Computed values

At the DFT-PBEsol level, Br3ClCsInRb2 (space group #6) (ε_biax = -1.6% in the (001) plane) (remark: without LO-TO splitting) shows a highest Γ-point phonon frequency of 137 cm-1.
According to DFT-r2SCAN, ordered GaAs0.25Sb0.75 (space group #156) (in the unit cell of In4AsSb3) (remark: without LO-TO splitting) has a highest Γ-point phonon frequency of 195 cm-1.
According to PET-MAD-S 1.6 (machine-learned potential), AuGa2La (space group #166) (remark: without LO-TO splitting) has a highest Γ-point phonon frequency of 174 cm-1.
According to PET-OMat-S (machine-learned potential), Cu4Al3GaGe4 (space group I4mm) (remark: without LO-TO splitting) has a highest Γ-point phonon frequency of 295 cm-1.